Computed values

Task: estimate the PBEsol on HSE06 bands + spin-orbit coupling result for magnesium telluride (MgTe) (F-43m).
Answer: orientation-averaged electron mobility at 300 K 442.4 cm2/V·s and μh (300 K, directional average) 30.84 cm2/V·s

Q: What does PBEsol on HSE06 bands + spin-orbit coupling give for 2H-SiC (P63mc)?
A: The orientation-averaged electron mobility at 300 K is 1573 cm2/V·s, the mobility of electrons within the basal plane at T = 300 K is 1294 cm2/V·s, the electron mobility (∥ c, 300 K) is 2129 cm2/V·s, the average electron mobility in the strained plane at 300 K is 1712 cm2/V·s, the electron mobility μ⊥ (perpendicular to the strained plane, T = 300 K) is 1294 cm2/V·s and the μh (300 K, directional average) is 133.8 cm2/V·s.
As measured, SiC (4H, P63mc) has an electron mobility of 1000 cm²/(V s), an electron mobility of 1000 cm²/(V s) (in the basal plane, 298 K, low doping), an electron mobility of 0.1 m²/(V s), or 1000 cm²/(V s) (along c) and a hole mobility of 115 cm²/(V s) (298 K, undoped).

Q: What does PBEsol on HSE06 bands + spin-orbit coupling give for B1 calcium selenide (uniaxial [001] strain of +2%)?
A: The orientation-averaged electron mobility at 300 K is 68.56 cm2/V·s, the electron mobility parallel to the applied stress at 300 K is 69.18 cm2/V·s, the mean transverse electron mobility (⊥ to the loading axis, 300 K) is 68.25 cm2/V·s, the μh (300 K, directional average) is 41.25 cm2/V·s, the hole mobility parallel to the applied stress at 300 K is 37.23 cm2/V·s and the average hole mobility perpendicular to the stress at 300 K is 43.26 cm2/V·s.

Task: estimate the PBEsol on HSE06 bands + spin-orbit coupling result for Mg1 O2 Zn1 (P-6m2) (uniaxial [1-100] strain of -1%).
Answer: orientation-averaged electron mobility at 300 K 214.7 cm2/V·s, electron mobility parallel to the applied stress at 300 K 225.3 cm2/V·s and mean transverse electron mobility (⊥ to the loading axis, 300 K) 209.4 cm2/V·s